First-principles data

reaction [ScF$_3$(H$_2$O)$_3$](aq) ⇌ [ScF$_3$(OH)(H$_2$O)$_2$]⁻(aq) + H⁺(aq) by DLPNO-CCSD(T)/CBS//B3LYP-D4 plus ωB97M-V/SMD solvation with no outer waters and a literature proton hydration energy (remark: the same calculation in ωB97M-V/SMD missed its lab check; the method's mean absolute error on like measurements is 4.4 log units) -> acid dissociation exponent at 25 °C 10.9
dissociation of aqueous [Mg(C$_6$H$_4$O$_2$)(H$_2$O)$_4$] into [Mg(C$_6$H$_4$O$_2$)(OH)(H$_2$O)$_2$]⁻, H⁺ and H$_2$O, ligand, in any protonation state: catecholate by ωB97M-V/C-PCM//B3LYP-D4 with no outer waters and a literature proton hydration energy (remark: the same calculation in ωB97M-V/SMD missed its lab check) -> acid dissociation exponent at 25 °C 14.5
proton dissociation step [In(C$_2$H$_3$N$_3$)$_2$(H$_2$O)$_4$]^3+ <=> [In(C$_2$H$_3$N$_3$)$_2$(OH)(H$_2$O)$_3$]^2+ + H^+ in water, ligand, in any protonation state: 1,2,4-triazole by LC-ωPBE-D3(BJ)/SMD//B3LYP-D4 with no outer waters and a literature proton hydration energy (remark: the same calculation in ωB97M-V/SMD missed its lab check; the method's mean absolute error on like measurements is 4.1 log units) -> acid dissociation exponent at 25 °C 2.0
loss of H⁺ and 2 H$_2$O from [Hg(SO$_4$)(H$_2$O)$_5$] to form [Hg(SO$_4$)(OH)(H$_2$O)$_2$]⁻ in water, ligand, in any protonation state: sulfate by PBE0-D3(BJ)/SMD//B3LYP-D4 with 12 explicit outer waters (remark: the same calculation in ωB97M-V/SMD missed its lab check; the method's mean absolute error on like measurements is 2.2 log units) -> acid dissociation exponent at 25 °C 0.9